Computed values

Task: estimate the r2SCAN result for interstitial Si at the 30° Shockley partial in Si [Fd-3m] (Burgers vector 1/6⟨112⟩, line along ⟨110⟩, glide plane (111), core structure: glide set, with its core atoms paired along the line, one defect per 15.4 Å of line) (remark: this method missed its lab check).
Answer: defect–dislocation binding energy at midgap E_F, q = 0 at the core and q = +2 in the bulk, positive for attraction 1.52 eV, segregation energy to the dislocation for charge state +1, sign chosen so that positive means attraction 1.27 eV and segregation energy to the dislocation for charge state 0, sign chosen so that positive means attraction 1.63 eV

Q: What does r2SCAN give for titanium replacing silicon at the carbon-core 90° Shockley partial basal dislocation in SiC (carborundum) [P6₃mc] (4H polytype, Burgers vector 1/3⟨1-100⟩, line along ⟨11-20⟩, glide plane (0001), core structure: glide set, with the single-period reconstruction, one defect per 12.3 Å of line) (remark: this method missed its lab check in Si)?
A: The defect–dislocation binding energy at E_F = E_V + 0.51 eV, positive for attraction is 1.10 eV and the defect–dislocation binding energy at E_F = E_V + 2.07 eV, positive for attraction is 1.42 eV.